DFT results

Rb5CuP2 in R-3m
functional: r2SCAN+rVV10
volume: 31.8 Å³ per atom